Crystal; System; Functional; Remark; Result
α-cristobalite SiO₂ (101) with silanol number αOH = 4.9 nm⁻² (single silanols); "Hf atom (in Cl3Hf; bonded to 3 Cl, and to 2 O of the surface) of the adsorbed product of the step O-H* + HfCl4 → O-HfCl3* + HCl, coverage 0.61 × 10¹⁴ cm⁻²"; PBEsol ΔSCF on r²SCAN+rVV10 geometries; "not checked against measurements; the product may have lower forms; less sure for a transition metal in a compound"; ΔEB(Hf 4f7/2) relative to Hf bound to 4 Cl in HfCl₄(g) -1.05 eV
silicon (100) surface (2×1) whose dimers each carry one hydrogen atom and one OH group, with all the groups on the same side of the row; Hf atom (bonded to 4 Cl, and to 2 O of the surface) of intact adsorbed HfCl4, coverage 0.85 × 10¹⁴ cm⁻²; r²SCAN ΔSCF on r²SCAN+rVV10 geometries; "not checked against measurements; less sure, as electrons probably drifted into a level that the hole pulls down; less sure for a transition metal in a compound"; "ΔEB(Hf 4f7/2) relative to Hf bound to 4 Cl in HfCl₄(g) -2.53 eV; final-state contribution to the Hf 4f7/2 core-level shift relative to Hf bonded to 4 Cl in gas-phase HfCl₄ -1.40 eV"
monoclinic HfO₂(1̄11) hydroxylated to 2.3 bridged and 2.3 terminal OH groups/nm²; "surface Hf atom (bonded to 6 O, and to O of the adsorbate; 1.8 Å below the adsorbate-free surface's top heavy atom; one of 2 alike) beside the adsorbed product of the step O-H* + SiPh(OMe)3 → O-SiPh(OMe)2* + MeOH, coverage 0.76 × 10¹⁴ cm⁻²"; r²SCAN ΔSCF on r²SCAN+rVV10 geometries; "its lab check passed, but had no case like this; the product may have lower forms; less sure for a transition metal in a compound"; "ΔEB(Hf 4f7/2) relative to the substrate line 0.05 eV; initial-state term of ΔEB(Hf 4f7/2) relative to the substrate line -0.01 eV; final-state component of the Hf 4f7/2 CLS (referenced to the substrate line) 0.06 eV"